First-principles data

[r²SCAN+rVV10] monoclinic AgAuSe (P2_1): 44 component of the elastic stiffness tensor in Voigt notation = 36.3 GPa, 55 component of the elastic stiffness tensor in Voigt notation = 9.3 GPa, 66 component of the elastic stiffness tensor in Voigt notation = 9.5 GPa, 15 component of the elastic stiffness tensor in Voigt notation = 2.4 GPa, 25 component of the elastic stiffness tensor in Voigt notation = 7.2 GPa, 35 component of the elastic stiffness tensor in Voigt notation = -2.4 GPa
[DFT (r2SCAN)] SrGa (P-1): 45 component of the elastic stiffness tensor in Voigt notation = -0.7 GPa, 46 component of the elastic stiffness tensor in Voigt notation = -6.1 GPa, 56 component of the elastic stiffness tensor in Voigt notation = 8.2 GPa
[DFT (r2SCAN)] rhombohedral Zr2Cu2Zn15 (R-3m): 11 component of the elastic stiffness tensor in Voigt notation = 210 GPa, 12 component of the elastic stiffness tensor in Voigt notation = 79.5 GPa, 13 component of the elastic stiffness tensor in Voigt notation = 63.2 GPa, 33 component of the elastic stiffness tensor in Voigt notation = 213 GPa, 44 component of the elastic stiffness tensor in Voigt notation = 63.7 GPa, 14 component of the elastic stiffness tensor in Voigt notation = -2.6 GPa
[DFT (r2SCAN)] InGeTaS5 (P-1): 24 component of the elastic stiffness tensor in Voigt notation = 4.8 GPa, 25 component of the elastic stiffness tensor in Voigt notation = -3.4 GPa, 26 component of the elastic stiffness tensor in Voigt notation = 13.8 GPa, 34 component of the elastic stiffness tensor in Voigt notation = 4.0 GPa, 35 component of the elastic stiffness tensor in Voigt notation = -16.9 GPa, 36 component of the elastic stiffness tensor in Voigt notation = -1.7 GPa
[r²SCAN+rVV10] monoclinic N2TeS2 (C2/m): 44 component of the elastic stiffness tensor in Voigt notation = 4.5 GPa, 55 component of the elastic stiffness tensor in Voigt notation = 3.1 GPa, 66 component of the elastic stiffness tensor in Voigt notation = 25.7 GPa, 15 component of the elastic stiffness tensor in Voigt notation = -1.9 GPa, 25 component of the elastic stiffness tensor in Voigt notation = 1.9 GPa, 35 component of the elastic stiffness tensor in Voigt notation = -0.5 GPa
[DFT (r2SCAN)] tetragonal TiSn2O4 (P4_2/mbc): 11 component of the elastic stiffness tensor in Voigt notation = 84.3 GPa, 12 component of the elastic stiffness tensor in Voigt notation = 84.0 GPa, 13 component of the elastic stiffness tensor in Voigt notation = 37.1 GPa, 33 component of the elastic stiffness tensor in Voigt notation = 188 GPa, 44 component of the elastic stiffness tensor in Voigt notation = 23.6 GPa, 66 component of the elastic stiffness tensor in Voigt notation = 47.8 GPa
[r²SCAN+rVV10] orthorhombic SrLaCuSe3 (Cmcm): 11 component of the elastic stiffness tensor in Voigt notation = 108 GPa, 12 component of the elastic stiffness tensor in Voigt notation = 34.7 GPa, 13 component of the elastic stiffness tensor in Voigt notation = 21.6 GPa, 22 component of the elastic stiffness tensor in Voigt notation = 65.5 GPa, 23 component of the elastic stiffness tensor in Voigt notation = 33.2 GPa, 33 component of the elastic stiffness tensor in Voigt notation = 89.7 GPa
[DFT (r2SCAN)] monoclinic Sr2Zr3O8 (C2/m): 46 component of the elastic stiffness tensor in Voigt notation = -1.3 GPa
[DFT (r2SCAN)] orthorhombic Au2Zn2Al (Pmmn): 11 component of the elastic stiffness tensor in Voigt notation = 152 GPa, 12 component of the elastic stiffness tensor in Voigt notation = 80.6 GPa, 13 component of the elastic stiffness tensor in Voigt notation = 94.8 GPa, 22 component of the elastic stiffness tensor in Voigt notation = 147 GPa, 23 component of the elastic stiffness tensor in Voigt notation = 97.2 GPa, 33 component of the elastic stiffness tensor in Voigt notation = 118 GPa
[DFT (r2SCAN)] orthorhombic Ca4AuZn3 (Pmm2): 11 component of the elastic stiffness tensor in Voigt notation = 46.3 GPa, 12 component of the elastic stiffness tensor in Voigt notation = 30.9 GPa, 13 component of the elastic stiffness tensor in Voigt notation = 30.7 GPa, 22 component of the elastic stiffness tensor in Voigt notation = 67.4 GPa, 23 component of the elastic stiffness tensor in Voigt notation = 29.6 GPa, 33 component of the elastic stiffness tensor in Voigt notation = 57.8 GPa
[DFT (r2SCAN)] tetragonal La2YPd9 (P4/mmm): 11 component of the elastic stiffness tensor in Voigt notation = 181 GPa, 12 component of the elastic stiffness tensor in Voigt notation = 94.7 GPa, 13 component of the elastic stiffness tensor in Voigt notation = 95.9 GPa, 33 component of the elastic stiffness tensor in Voigt notation = 182 GPa, 44 component of the elastic stiffness tensor in Voigt notation = 55.0 GPa, 66 component of the elastic stiffness tensor in Voigt notation = 55.9 GPa
[r²SCAN+rVV10] In4Ga2Bi3 (P-1): 24 component of the elastic stiffness tensor in Voigt notation = 7.6 GPa, 25 component of the elastic stiffness tensor in Voigt notation = -0.3 GPa, 26 component of the elastic stiffness tensor in Voigt notation = -0.5 GPa, 34 component of the elastic stiffness tensor in Voigt notation = -3.3 GPa, 35 component of the elastic stiffness tensor in Voigt notation = -0.9 GPa, 36 component of the elastic stiffness tensor in Voigt notation = 0.4 GPa
[r²SCAN+U] monoclinic LiCo2O4 (C2/c): 46 component of the elastic stiffness tensor in Voigt notation = 3.0 GPa
[DFT (r2SCAN)] monoclinic SrCa3Cu (P2_1/m): 46 component of the elastic stiffness tensor in Voigt notation = 1.2 GPa
[DFT (r2SCAN)] monoclinic BaMg3Al2 (C2/m): 44 component of the elastic stiffness tensor in Voigt notation = 25.3 GPa, 55 component of the elastic stiffness tensor in Voigt notation = 28.5 GPa, 66 component of the elastic stiffness tensor in Voigt notation = 32.7 GPa, 15 component of the elastic stiffness tensor in Voigt notation = -7.6 GPa, 25 component of the elastic stiffness tensor in Voigt notation = 1.1 GPa, 35 component of the elastic stiffness tensor in Voigt notation = 3.7 GPa
[r²SCAN+rVV10] rhombohedral YScAsTe (R3m): 11 component of the elastic stiffness tensor in Voigt notation = 134 GPa, 12 component of the elastic stiffness tensor in Voigt notation = 44.3 GPa, 13 component of the elastic stiffness tensor in Voigt notation = 48.3 GPa, 33 component of the elastic stiffness tensor in Voigt notation = 149 GPa, 44 component of the elastic stiffness tensor in Voigt notation = 60.0 GPa, 14 component of the elastic stiffness tensor in Voigt notation = -6.3 GPa